| Crystal | Symmetry | Method | Result |
|---|---|---|---|
| BiKO$_7$P$_2$ | Cmcm, no. 63 | r²SCAN | energy of formation -2.23 eV per atom |
| KY2CuS4 | Cmcm | r²SCAN | density 3.73 g/cm³; energy above competing phases -23 meV/atom; cohesive energy 5.03 eV/atom |
| MnB2O4 | Pbcn | r2SCAN+U | bulk modulus 76 GPa |
| Li6CoCl8 | Fm-3m | r²SCAN | density 2.39 g/cm³; energy above competing phases 1 meV/atom; cohesive energy 3.50 eV/atom |